First-principles data

Task: estimate the DFT (r2SCAN) result for an interstitial sulfur atom in CTi in Fm-3m, #225 (alternative low-energy site, S kicks out a host C atom and occupies its site, coordinated by 6 Ti and 3 C, 0.03 Å from the nearest ideal C position, with host C displaced off-lattice).
Answer: shortest sulfur-titanium distance 2.33 angstrom and shortest sulfur-carbon distance 2.96 angstrom